Simulation summary

missing O atom with F added, near the boundary of amorphous La2O3 on amorphous SiO2, 0.3 Å into the amorphous SiO2 from interface 1 by DFT-HSE06 (remark: one site in one model; a metastable level; the glass itself may hold the carrier; this method missed its lab check) => (+1/0) charge transition level above the VBM of amorphous La2O3 4.56 eV